harmonic transition-state theory on optB88-vdW//rev-vdW-DF2 gives the reaction Al(N(CH3)2)2(acac)* → Al(N(CH3)2)2* + acac* on Al/Cu-terminated η2-CuAl(001) (axes b < c < a) (acac: acetylacetonate) (remark: the same calculation in rev-vdW-DF2 missed its lab check on barriers; no saddle, and the path may rise further) a log10 k_fwd (s⁻¹) at 200 °C of -1.3, a log10 k_fwd (s⁻¹) at 300 °C of 1.3, a log10 k_fwd (s⁻¹) at 400 °C of 3.2, a log₁₀(k_−1/s⁻¹), reverse step, per site with θ = 1 for each reacting adsorbate, T = 300 °C of 2.6 and a log10 of the reaction probability per gas-surface collision at 300 °C of 0.0. harmonic transition-state theory on optB88-vdW//rev-vdW-DF2 gives the reaction of adsorbed NH3 with adsorbed Cl to form adsorbed NH2 and adsorbed HCl on the Al-terminated (10-11) facet of Ni2Al3 (remark: the same calculation in rev-vdW-DF2 missed its lab check on barriers; a lower minimum lies just before the saddle) a base-10 logarithm of the per-site forward rate constant in s⁻¹ at 200 °C and unit coverages of -3.6, a base-10 logarithm of the per-site forward rate constant in s⁻¹ at 300 °C and unit coverages of -0.9 and a base-10 logarithm of the per-site forward rate constant in s⁻¹ at 400 °C and unit coverages of 1.0. harmonic transition-state theory on rev-vdW-DF2 gives the reaction AlH3(N(CH3)3)* → AlH3* + N(CH3)3* on Al-terminated θ-CuAl2(001) precovered with 2.2 Me-amd per nm² (1.83 nm² cell, Me-amd: N,N'-dimethylacetamidinate) (remark: this method missed its lab check on clean surfaces' barriers; the layer has a lower arrangement that the search missed; the layer rearranges into a higher form than its reference, and a lower one may exist; no saddle, and the path may rise further; may be too fast, as any rise to the separated fragments isn't counted) a log10 k_fwd (s⁻¹) at 200 °C of 2.3, a log10 k_fwd (s⁻¹) at 300 °C of 4.2, a log10 k_fwd (s⁻¹) at 400 °C of 5.5 and a decadic logarithm of the reactive sticking coefficient at 300 °C in the absence of blocking by the layer of -4.0. harmonic transition-state theory on rev-vdW-DF2 gives the reaction Rh(hfac)(CO)2* + O* → Rh(CO)2* + CF3C(O)2CHC(CF3)O* on Rh(100) (hfac: hexafluoroacetylacetonate) (remark: this method missed its lab check on barriers; only an estimate, as no saddle converged) a base-10 logarithm of the per-site forward rate constant in s⁻¹ at 200 °C and unit coverages of 0.5, a base-10 logarithm of the per-site forward rate constant in s⁻¹ at 300 °C and unit coverages of 2.7, a base-10 logarithm of the per-site forward rate constant in s⁻¹ at 400 °C and unit coverages of 4.3 and a log₁₀(k_−1/s⁻¹), reverse step, per site with θ = 1 for each reacting adsorbate, T = 300 °C of 9.9. harmonic transition-state theory on r²SCAN+rVV10//rev-vdW-DF2 predicts that the surface step SiH4* → SiH3* + H* on the Si-terminated (011) facet of MnP-structured RhSi (axis convention b < a < c) at 12.6 Si/nm² precoverage (lateral cell area: 1.58 nm²) (remark: the same calculation in rev-vdW-DF2 missed its lab check on clean surfaces' barriers; the search may have missed a lower arrangement of the layer) has a log10 k_fwd (s⁻¹) at 200 °C of 8.3, a log10 k_fwd (s⁻¹) at 300 °C of 8.8, a log10 k_fwd (s⁻¹) at 400 °C of 9.1, a log₁₀(k_−1/s⁻¹), reverse step, per site with θ = 1 for each reacting adsorbate, T = 300 °C of 1.3 and a log10 of the reaction probability per gas-surface collision at 300 °C of -2.9. harmonic transition-state theory on r²SCAN+rVV10//rev-vdW-DF2 gives the reaction cyclo[C(CH2CH3)(SiI3)CHCHCHCH]* → cyclo[C(CH2CH3)(SiI2)CHCHCHCH]* + I* on Ni/Si-terminated NiSi(010) (axes b < a < c) (remark: the same calculation in rev-vdW-DF2 missed its lab check on barriers; the surface itself rearranges; further bonds break past the saddle) a log10 k_fwd (s⁻¹) at 200 °C of 5.9, a log10 k_fwd (s⁻¹) at 300 °C of 7.3, a log10 k_fwd (s⁻¹) at 400 °C of 8.3, a log₁₀(k_−1/s⁻¹), reverse step, per site with θ = 1 for each reacting adsorbate, T = 300 °C of -12.2 and a log10 of the reaction probability per gas-surface collision at 300 °C of 0.0. harmonic transition-state theory on optB88-vdW//rev-vdW-DF2 predicts that the reaction AlH3(N(CH3)3)* → AlH3* + N(CH3)3* on Al-terminated RuAl(100) precovered with 3.1 (Cp) per nm² (1.61 nm² cell) (remark: the same calculation in rev-vdW-DF2 missed its lab check on clean surfaces' barriers; no saddle, and the path may rise further; may be too fast, as any rise to the separated fragments isn't counted) has a log10 k_fwd (s⁻¹) at 200 °C of 6.3, a log10 k_fwd (s⁻¹) at 300 °C of 7.7, a log10 k_fwd (s⁻¹) at 400 °C of 8.7 and a decadic logarithm of the reactive sticking coefficient at 300 °C in the absence of blocking by the layer of -0.6. harmonic transition-state theory on optB88-vdW//rev-vdW-DF2 gives the reaction Ru(PhEt)(chd)* → Ru(cyclo[C(CHCH3)CHCHCHCHCH])(chd)* + H* on Ru(10-11) (PhEt: ethylbenzene, chd: 1,3-cyclohexadiene) (remark: the same calculation in rev-vdW-DF2 missed its lab check on barriers; an adsorbed state has a lower form, perhaps behind a barrier) a log10 k_fwd (s⁻¹) at 200 °C of 8.4, a log10 k_fwd (s⁻¹) at 300 °C of 9.2 and a log10 k_fwd (s⁻¹) at 400 °C of 9.8. harmonic transition-state theory on optB88-vdW//rev-vdW-DF2 predicts that the reaction Ti(CH3CH(CH3)O)* → Ti(CH3C(CH3)O)* + H* on Si/Ti-terminated Ti5Si3(0001) (remark: the same calculation in rev-vdW-DF2 missed its lab check on barriers; the program warned about an electronic state) has a log10 k_fwd (s⁻¹) at 200 °C of 10.0, a log10 k_fwd (s⁻¹) at 300 °C of 10.5, a log10 k_fwd (s⁻¹) at 400 °C of 10.8 and a log₁₀(k_−1/s⁻¹), reverse step, per site with θ = 1 for each reacting adsorbate, T = 300 °C of 1.5. harmonic transition-state theory on optB88-vdW//rev-vdW-DF2 predicts that cyclo[CH(SiH)CHCHCHCH]* -> (Cp)* + SiH* on Si-terminated Mo5Si3(110) (remark: the same calculation in rev-vdW-DF2 missed its lab check on barriers) has a log10 k_fwd (s⁻¹) at 200 °C of 3.1, a log10 k_fwd (s⁻¹) at 300 °C of 4.9, a log10 k_fwd (s⁻¹) at 400 °C of 6.1 and a log₁₀(k_−1/s⁻¹), reverse step, per site with θ = 1 for each reacting adsorbate, T = 300 °C of 6.7. harmonic transition-state theory on RPBE//rev-vdW-DF2 gives the transfer of one hydrogen atom from NH3* to the surface, leaving NH2*, on Ir(111) initially covered with 1.2 Cp rings/nm² (lateral cell area: 1.61 nm²) a log10 k_fwd (s⁻¹) at 200 °C of 1.3, a log10 k_fwd (s⁻¹) at 300 °C of 3.3, a log10 k_fwd (s⁻¹) at 400 °C of 4.7 and a log₁₀(k_−1/s⁻¹), reverse step, per site with θ = 1 for each reacting adsorbate, T = 300 °C of 6.5. harmonic transition-state theory on r²SCAN+rVV10//rev-vdW-DF2 gives splitting of Co(PF3)3* into co-products Co(PF3)2* and PF3* on the (0001) face of cobalt (remark: the same calculation in rev-vdW-DF2 missed its lab check on barriers; a bond is so stretched that an adsorbate may be little more than its pieces; a ligand is bound by another atom than usual; its magnetic state may differ from rev-vdW-DF2's) a log10 k_fwd (s⁻¹) at 200 °C of 8.0, a log10 k_fwd (s⁻¹) at 300 °C of 8.7, a log10 k_fwd (s⁻¹) at 400 °C of 9.3 and a log₁₀(k_−1/s⁻¹), reverse step, per site with θ = 1 for each reacting adsorbate, T = 300 °C of 8.5. harmonic transition-state theory on RPBE//rev-vdW-DF2 predicts that the SiI2-elimination step cyclo[C(CH3)(SiI2)CHCHCHCH]* → (MeCp)* + SiI2* on an Si-terminated HfSi(210) slab (cell axes ordered b < c < a) has a log10 k_fwd (s⁻¹) at 200 °C of 6.1, a log10 k_fwd (s⁻¹) at 300 °C of 7.4, a log10 k_fwd (s⁻¹) at 400 °C of 8.3 and a log₁₀(k_−1/s⁻¹), reverse step, per site with θ = 1 for each reacting adsorbate, T = 300 °C of -1.8. harmonic transition-state theory on optB88-vdW//rev-vdW-DF2 gives Al(C2H5)F* → Al(C2H5)* + F* over the clean Al-terminated D023-ZrAl3(110) surface (remark: the same calculation in rev-vdW-DF2 missed its lab check on barriers) a log10 k_fwd (s⁻¹) at 200 °C of 8.3, a log10 k_fwd (s⁻¹) at 300 °C of 9.2, a log10 k_fwd (s⁻¹) at 400 °C of 9.8 and a log₁₀(k_−1/s⁻¹), reverse step, per site with θ = 1 for each reacting adsorbate, T = 300 °C of 10.7. harmonic transition-state theory on optB88-vdW//rev-vdW-DF2 gives the dissociation of adsorbed CCHCH2CHCCHCHC into adsorbed CCHCHCHCCHCHC and H on Pt(111) (remark: the same calculation in rev-vdW-DF2 missed its lab check on barriers) a log10 k_fwd (s⁻¹) at 200 °C of 3.1, a log10 k_fwd (s⁻¹) at 300 °C of 4.9, a log10 k_fwd (s⁻¹) at 400 °C of 6.2 and a log₁₀(k_−1/s⁻¹), reverse step, per site with θ = 1 for each reacting adsorbate, T = 300 °C of 5.2. harmonic transition-state theory on rev-vdW-DF2 predicts that the surface step H2O* + O* → 2 OH* on the Mo(110) surface at a preadsorbed O coverage of 8.0 nm⁻² (lateral cell area: 1.12 nm²) (remark: this method missed its lab check on clean surfaces' barriers; the layer rearranges into a higher form than its reference, and a lower one may exist) has a base-10 logarithm of the per-site forward rate constant in s⁻¹ at 200 °C and unit coverages of 8.6, a base-10 logarithm of the per-site forward rate constant in s⁻¹ at 300 °C and unit coverages of 9.3, a base-10 logarithm of the per-site forward rate constant in s⁻¹ at 400 °C and unit coverages of 9.8 and a log₁₀(k_−1/s⁻¹), reverse step, per site with θ = 1 for each reacting adsorbate, T = 300 °C of 7.1. harmonic transition-state theory on optB88-vdW//rev-vdW-DF2 predicts that SiCl2OCH(CH3)2(ads) → SiClOCH(CH3)2(ads) + Cl(ads) on C54-TiSi2(131) (Si/Ti termination, a < b < c) (remark: the same calculation in rev-vdW-DF2 missed its lab check on barriers) has a log10 k_fwd (s⁻¹) at 200 °C of 12.6, a log10 k_fwd (s⁻¹) at 300 °C of 12.6, a log10 k_fwd (s⁻¹) at 400 °C of 12.6 and a log₁₀(k_−1/s⁻¹), reverse step, per site with θ = 1 for each reacting adsorbate, T = 300 °C of 4.8. harmonic transition-state theory on optB88-vdW//rev-vdW-DF2 predicts that HBr(ads) → Br(ads) + H(ads) on Al3Ti(110) (Al termination) with 8.6 Br nm⁻² preadsorbed (lateral cell area: 1.4 nm²) (remark: the same calculation in rev-vdW-DF2 missed its lab check on clean surfaces' barriers; the surface itself rearranges; the layer rearranges into a lower form than its reference; the layer has a lower arrangement that the search missed; counts from the reactant's rearranged layer; may include a further rebuilding of the surface) has a log10 k_fwd (s⁻¹) at 200 °C of 1.2, a log10 k_fwd (s⁻¹) at 300 °C of 3.0 and a log10 k_fwd (s⁻¹) at 400 °C of 4.2. harmonic transition-state theory on optB88-vdW//rev-vdW-DF2 predicts that the reaction CHCHCH* → C2H2* + CH* on Co/Si-terminated CoSi2(110) (remark: the same calculation in rev-vdW-DF2 missed its lab check on barriers; the barrier may be too low, as DFT didn't follow the whole path; a much lower path may exist) has a log10 k_fwd (s⁻¹) at 200 °C of -8.8, a log10 k_fwd (s⁻¹) at 300 °C of -4.9, a log10 k_fwd (s⁻¹) at 400 °C of -2.1 and a log₁₀(k_−1/s⁻¹), reverse step, per site with θ = 1 for each reacting adsorbate, T = 300 °C of 1.5. harmonic transition-state theory on RPBE//rev-vdW-DF2 predicts that the reaction of adsorbed NH2 with adsorbed O to form adsorbed NH and adsorbed OH on the Al-terminated (100) facet of NiAl has a base-10 logarithm of the per-site forward rate constant in s⁻¹ at 200 °C and unit coverages of -0.5, a base-10 logarithm of the per-site forward rate constant in s⁻¹ at 300 °C and unit coverages of 1.9, a base-10 logarithm of the per-site forward rate constant in s⁻¹ at 400 °C and unit coverages of 3.5 and a log₁₀(k_−1/s⁻¹), reverse step, per site with θ = 1 for each reacting adsorbate, T = 300 °C of 8.5. harmonic transition-state theory on r²SCAN+rVV10//rev-vdW-DF2 gives the reaction Hf(NH2)CpCl3* → HfCp(NH)Cl3* + H* on Hf/N-terminated HfN(100) (remark: the same calculation in rev-vdW-DF2 missed its lab check on barriers) a log10 k_fwd (s⁻¹) at 200 °C of 3.1, a log10 k_fwd (s⁻¹) at 300 °C of 4.8, a log10 k_fwd (s⁻¹) at 400 °C of 5.9 and a log₁₀(k_−1/s⁻¹), reverse step, per site with θ = 1 for each reacting adsorbate, T = 300 °C of -5.2. harmonic transition-state theory on RPBE//rev-vdW-DF2 gives the MoSi2(110) surface step SiBrN(CH3)2(a) → SiN(CH3)2(a) + Br(a) (tetragonal phase, Mo/Si-terminated) (remark: the saddle has no imaginary mode on a rigid slab) a log10 k_fwd (s⁻¹) at 200 °C of 11.1, a log10 k_fwd (s⁻¹) at 300 °C of 11.6, a log10 k_fwd (s⁻¹) at 400 °C of 12.0 and a log₁₀(k_−1/s⁻¹), reverse step, per site with θ = 1 for each reacting adsorbate, T = 300 °C of 11.2. harmonic transition-state theory on RPBE//rev-vdW-DF2 gives the reaction CH4* → CH3* + H* on Si-terminated PtSi(011) (axes b < a < c) precovered with 3.8 CH3 per nm² (lateral cell area: 1.58 nm²) a log10 k_fwd (s⁻¹) at 200 °C of -5.8, a log10 k_fwd (s⁻¹) at 300 °C of -3.1, a log10 k_fwd (s⁻¹) at 400 °C of -1.1, a log₁₀(k_−1/s⁻¹), reverse step, per site with θ = 1 for each reacting adsorbate, T = 300 °C of -7.9 and a decadic logarithm of the reactive sticking coefficient at 300 °C in the absence of blocking by the layer of -16.5. harmonic transition-state theory on RPBE//rev-vdW-DF2 predicts that the reaction SiHCl3* → SiHCl2* + Cl* on Si-terminated TaSi2(10-12) precovered with 7.9 Br per nm² (1.53 nm² cell) (remark: the surface itself rearranges; the layer has a lower arrangement that the search missed; the layer rearranges into a higher form than its reference, and a lower one may exist; may include a further rebuilding of the surface; only an estimate, as no saddle converged; the reactant is unbound in this method, so this means little) has a log10 k_fwd (s⁻¹) at 200 °C of -26.4, a log10 k_fwd (s⁻¹) at 300 °C of -19.8 and a log10 k_fwd (s⁻¹) at 400 °C of -15.1.